DFT results

Formula  Space group  Case  Method  Electron work function [eV]
Ti4AuC2As  P-6m2  (11-20) face, 4.6 Å slab  DFT-HSE06  3.90
V2WSi2  P4/mbm  (100) face, 9.7 Å slab  DFT (LDA)  4.67